Calculated properties

When lithium uranium nitride (Li$_{2}$UN$_{2}$) (space group P$\bar{3}$m1, #164) is calculated with PBEsol, the magnetic moment is 0.34 μB per atom.